Within r2SCAN+rVV10, rhombohedral NaTlI2 (R-3m, no. 166) is found to have a field gradient Vzz (Na) of 0.072 ×10²¹ V/m², a field gradient's asymmetry (Na) of 0.00, a quadrupole coupling size (Na) of 0.180 MHz, a highest NQR line (Na) of 0.090 MHz, a field gradient Vzz (Tl) of -3.10 ×10²¹ V/m² and a field gradient's asymmetry (Tl) of 0.00.

tetragonal Cs4IrO4 (I4/m, no. 87) was studied in r2SCAN+rVV10, where its nearest neighbours (Ir–O) equals 1.92 Å and its nearest neighbours (Cs–O) equals 2.85 Å.

monoclinic PdP2O6 (C2/c, no. 15) was studied in r2SCAN with spin–orbit coupling, where its valence spin splitting equals 0.00 meV, its valence spin splitting coefficient α equals 0.00 eV Å, its conduction spin splitting equals 0.00 meV and its conduction spin splitting coefficient α equals 0.00 eV Å.

Within DFT (r2SCAN), Sr2Cu2Zn15 (R-3m) is found to have a resistivity times mean free path along worst axis of 18.2 ×10⁻¹⁶ Ω m².

Ba2PaPuO6 (P21/c) was studied in r2SCAN+U, where its mean Bader charge (Ba) equals 1.57 e, its mean Bader charge (Pa) equals 2.88 e, its mean Bader charge (Pu) equals 2.09 e and its mean Bader charge (O) equals -1.35 e.

orthorhombic Sc6Ru2Al (Immm, no. 71) was studied in DFT (r2SCAN), where its nearest neighbours (Sc–Ru) equals 2.54 Å, its nearest neighbours (Ru–Al) equals 2.81 Å and its nearest neighbours (Sc–Al) equals 2.95 Å.

Within DFT (r2SCAN), tetragonal Ti2Fe2IrPtGa2 (P-4m2, no. 115) is found to have a log moment slope with log volume of 2.99 and a hydrostatic bulk modulus of 181 GPa.

Within r2SCAN+U, cubic Sr2NiRuO6 (Fm-3m, no. 225) is found to have a states at the Fermi level per eV per atom of its element (Sr 4d) of 0.067, a states at the Fermi level per eV per atom of its element (Ni 3d) of 0.067, a states at the Fermi level per eV per atom of its element (Ru 4d) of 1.54 and a states at the Fermi level per eV per atom of its element (O 2p) of 0.39.

Within DFT (r2SCAN), Ti2TaRh (P4/mmm) is found to have a resistivity times mean free path along worst axis of 23.1 ×10⁻¹⁶ Ω m².

monoclinic PtAu2Sn8 (C2/m, no. 12) was studied in DFT (r2SCAN), where its plasma frequency equals 5.41 eV, its rms Fermi velocity equals 8.47 ×10⁵ m/s, its resistivity times mean free path equals 15.2 ×10⁻¹⁶ Ω m², its lowest plasma frequency equals 4.82 eV, its highest plasma frequency equals 6.01 eV and its resistivity times mean free path along best axis equals 12.3 ×10⁻¹⁶ Ω m².

Within DFT (r2SCAN), tetragonal HfZr2Al (P4/mmm, no. 123) is found to have an elastic constant (C11) of 160 GPa, an elastic constant (C12) of 75.4 GPa, an elastic constant (C13) of 80.1 GPa, an elastic constant (C33) of 161 GPa, an elastic constant (C44) of 86.0 GPa and an elastic constant (C66) of 75.0 GPa.

Within DFT (r2SCAN), ZrCuSi2 (I4/mmm) is found to have a mean Bader charge (Zr) of 1.50 e, a mean Bader charge (Cu) of -0.29 e and a mean Bader charge (Si) of -0.60 e.